Simulation summary

fct CoPt, +3.38% shear deformation between [100] and [001]
functional: r2SCAN
mean nearest-neighbour distance: 2.625 Å
smallest first-neighbour distance of cobalt: 2.625 Å
first-shell Co bond distance (max.): 2.688 Å

Y4Al5Zn [Amm2], uniaxial strain ∥ [100]: +0.5%
functional: r2SCAN
lattice parameter along the a axis: 4.496 Å
b: 3.661 Å
c: 27.16 Å
ρ: 4.130 g/cm3
mean nearest-neighbour distance: 2.804 Å
smallest first-neighbour distance of aluminum: 2.537 Å